Simulation summary

low quartz (silica), complex formed by a carbon-for-oxygen substitution and a sulfur-for-oxygen substitution (CO–SO) | HSE06 (remark: C_O–S_O(-1) has rearranged away from the named sites; C_O–S_O(-2) has rearranged away from the named sites) | transition level above valence band (-1/-2) 5.12 eV | transition level below conduction band (-1/-2) 2.66 eV
CsSb(PO$_4$)$_2$ (P$\bar{3}$), hydrogen at an interstitial site (H$_{\mathrm{i}}$) | r2SCAN with HSE06 band edges | transition level above valence band (+1/-1) 3.08 eV | transition level below conduction band (+1/-1) 2.16 eV
Zn$_4$P$_6$N$_{12}$S (I$\bar{4}$3m), arsenic-for-sulfur substitution (AsS) | HSE06 | transition level above valence band (+2/+1) 0.11 eV | transition level below conduction band (+2/+1) 5.71 eV | transition level above valence band (+1/0) 0.83 eV | transition level below conduction band (+1/0) 5.00 eV | transition level above valence band (0/-1) 1.65 eV | transition level below conduction band (0/-1) 4.17 eV
CsHoZnTe3 (Cmcm), N on Te's site, site 8f at 0 0.38 0.56 | DD-RSH-CAM (remark: 4f levels left out) | transition level above valence band (+1/-1) 0.51 eV | transition level below conduction band (+1/-1) 1.92 eV